First-principles data

r²SCAN gives Y3Cu2Sn4 (space group C2/m) a plasma frequency of 3.10 eV, a rms Fermi velocity of 4.66 ×10⁵ m/s, a resistivity times mean free path of 26.0 ×10⁻¹⁶ Ω m², a lowest plasma frequency of 2.42 eV, a highest plasma frequency of 3.44 eV and a resistivity times mean free path along best axis of 22.6 ×10⁻¹⁶ Ω m².